[Fe(NH3)(OH)(H2O)4]2+ cation in aqueous media, octahedral, spin multiplicity 6 by ωB97M-V/SMD//B3LYP-D4 with no outer waters => Wiberg bond order of the Fe–NH3 bond 0.30, Fe–OH Wiberg bond index 0.70, smallest WBI between Fe and a coordinated water molecule 0.15, maximum iron–water bond order (Wiberg) 0.21
bare Si(001)-2×1, band of the antisymmetric C-H stretch of CH3 bonded to Si (2 modes per cell) at the reacting site after the step SiH3CH3(g) → SiH2CH3* + H* (at the two atoms of one dimer (bare Si and bare Ge)), A_cell = 2.4 nm² by rev-vdW-DF2 (remark: not checked against measurements; the product may have lower forms) => integrated IR absorption intensity per cell, polarised along the surface normal 2.8 km/mol